Computed values

Q: What does r²SCAN give for a (100)-oriented tetragonal NpPd$_2$Ge$_2$ surface (I4/mmm) (8.2 Å thick layer) (remark: doubtful: it includes the strain energy of another functional's geometry)?
A: The surface energy is 1.24 J/m2.